Computed values

Calculations on near-interfacial Si-site C in the SiO2/4H-SiC(1-100) system (on the 4H-SiC side, 2.0 Å from interface 1, site with 4 C nearest neighbors) with r2SCAN (remark: one site in one model; one charge is only metastable; the same calculation in HSE06 missed its lab check) yield a transition level above valence band of 4H-SiC (-1/-2) of 3.14 eV.